First-principles data

1. aqueous oxidation of the Si-H bond of SiH(SiH3)2-H (a cluster model of silicon) by H2O2 with NH3, 3 extra waters included explicitly, relative to the preassociated etchant at 1 M, multistep oxidation path: PBE0-D3(BJ)/SMD//B3LYP-D4 (remark: this method missed its lab check) complexation free energy at 25 °C (reactant complex minus separated reactants) 25.8 kJ mol⁻¹, relative Gibbs energy of TS1 (Si-O formation, 25 °C, separated reactants taken as zero) 60.9 kJ mol⁻¹, Gibbs energy of the addition intermediate at 25 °C measured from the isolated reactants 57.4 kJ mol⁻¹, relative free energy ΔG of transition state 2 (H–O formation with rupture of Si–H and O–O) at 25 °C with the separated reactants taken as zero 96.0 kJ mol⁻¹, relative Gibbs energy of the post-reaction complex (25 °C, separated reactants as zero) -381.6 kJ mol⁻¹
2. attack of aqueous F⁻, accompanied by NH4⁺, that breaks the Si–Si bond of the Si cluster model Si(OH)3-SiH3, microsolvated by 3 additional H2O, c(preassociated etchant) = 1 mol/L, associative path: LC-ωPBE-D3(BJ)/SMD//B3LYP-D4 (remark: this method missed its lab check) complexation free energy at 25 °C (reactant complex minus separated reactants) 17.6 kJ mol⁻¹, relative Gibbs energy of TS1 (Si-F formation, 25 °C, separated reactants taken as zero) 45.5 kJ mol⁻¹, G(first intermediate, adduct) − G(separated reactants) at 25 °C 34.5 kJ mol⁻¹, Gibbs free energy of TS2 (Si–Si bond cleavage) relative to the separated reactants at 25 °C 74.8 kJ mol⁻¹, relative Gibbs energy ΔG of INT2 (bond cleaved, incoming group bound to the central atom, 25 °C, separated reactants as zero) 49.6 kJ mol⁻¹, free energy of the H-transfer transition state TS3 relative to the isolated reactants at 25 °C 46.9 kJ mol⁻¹